Calculated properties

According to DFT-PBEsol, ordered SnSe0.2Te0.8 (R-3m) has a shear modulus (Hill average) of 29.83 GPa, a Young's modulus (Hill average) of 74.27 GPa, an elastic constant C11 of 87.01 GPa, an elastic constant C12 of 21.84 GPa, an elastic constant C13 of 37.45 GPa and an elastic constant C33 of 69.43 GPa.
According to DFT-PBEsol, Al2AuCuO4 (P-6m2) has a formation energy of -2.1 eV per atom.